Calculated properties

DFT (r2SCAN) gives tetragonal niobium trialuminide in I4/mmm (D022 structure, shear on the (110) plane in the [1-11] direction, remaining stresses relaxed to zero) a distance between the Nb-Al neighbours that the load stretches most (at 17.5% shear strain) of 3.166 Å, a distance between the Nb-Al neighbours that the load stretches most (at 21% shear strain) of 3.243 Å, a distance between the Nb-Al neighbours that the load stretches most (at 23.3% shear strain) of 3.294 Å, a distance between the Nb-Al neighbours that the load stretches most (at 24.5% shear strain) of 3.323 Å, a distance between the Nb-Al neighbours that the load stretches most (at 26.2% shear strain) of 3.363 Å and a distance between the Nb-Al neighbours that the load stretches most (at 28% shear strain) of 3.406 Å.